At the r2SCAN+rVV10 level, Cl3I3TeTl8 (space group R-3m) shows an electrons per atom (filled shells, Tl 6s) of 1.9, a band centre from the valence band top (filled shells, Tl 6s) of -4.40 eV, an electrons per atom (filled shells, Tl 6p) of 0.9, an electrons per atom (filled shells, Te 5s) of 1.7, a band centre from the valence band top (filled shells, Te 5s) of -9.90 eV and an electrons per atom (filled shells, Te 5p) of 4.4.

According to r2SCAN+rVV10, KC6O3NH2Cl2 (space group P-1) has an electrons per atom (filled shells, N 2p) of 1.9, a band centre from the valence band top (filled shells, N 2p) of -8.61 eV, an electrons per atom (filled shells, H 1s) of 0.6, a band centre from the valence band top (filled shells, H 1s) of -6.46 eV, an electrons per atom (filled shells, Cl 3p) of 5.0 and a band centre from the valence band top (filled shells, Cl 3p) of -3.77 eV.

According to r²SCAN, Ni5Ti6Zn (space group C2/m) has an electrons per atom (filled shells, Ti 3d) of 3.0, a band centre from the Fermi level (filled shells, Ti 3d) of -1.99 eV, an electrons per atom (filled shells, Ni 3d) of 8.8, a band centre from the Fermi level (filled shells, Ni 3d) of -2.46 eV, an electrons per atom (filled shells, Zn 3d) of 9.9 and a band centre from the Fermi level (filled shells, Zn 3d) of -7.47 eV.

At the r²SCAN level, FeNi5Ti6 (space group P2/m) shows an electrons per atom (filled shells, Ti 3d) of 2.9, a band centre from the Fermi level (filled shells, Ti 3d) of -2.21 eV, an electrons per atom (filled shells, Fe 3d) of 6.9, a band centre from the Fermi level (filled shells, Fe 3d) of -2.01 eV, an electrons per atom (filled shells, Ni 3d) of 8.8 and a band centre from the Fermi level (filled shells, Ni 3d) of -2.52 eV.